N12-SX run on tetragonal AgNa₂Se₄V in #121 finished: calculated minimum direct band gap = 1.442 eV
GGA-PBEsol run on Mg4ZnSSe4 in P1, -2% uniaxial strain along [001] finished: calculated minimum direct band gap = 2.318 eV
HSE06 run on orthorhombic AuGeRhS₄ in #74 finished: calculated minimum direct band gap = 1.442 eV
r²SCAN run on orthorhombic MgSTe₃Zn₃ in #38, +1% uniaxial deformation along [100] finished: calculated minimum direct band gap = 0.982 eV
rVV10 run on tetragonal carbon tetraiodide (CI₄) in #121 finished: calculated minimum direct band gap = 0.693 eV
HSE06 run on triclinic CaGe₂O₅ finished: calculated minimum direct band gap = 4.605 eV, harmonic average of the effective mass of holes over crystal directions = 2.617 m_e, median optical excitation energy = 12.05 eV
DSH run on rhombohedral AlF₆Ir in #148 finished: calculated minimum direct band gap = 7.527 eV
r²SCAN+D4 run on cubic carbon dioxide (CO₂) in #205, at 4 GPa finished: calculated minimum direct band gap = 7.780 eV
r²SCAN+rVV10 run on beta-tetrathiafulvalene (C₆H₄S₄), at 1 GPa finished: calculated minimum direct band gap = 1.741 eV
PBEsol+D3 run on orthorhombic Hg₃PbS₂Se₂ in #35 finished: calculated minimum direct band gap = 0.783 eV
MS1 run on Lu3IrO6 in R-3, on the lattice of Sc3IrO6 finished: calculated minimum direct band gap = 2.713 eV
evGW@r²SCAN run on monoclinic Mo₃O₁₂W in #8, +1% (001) biaxial strain finished: calculated minimum direct band gap = 3.912 eV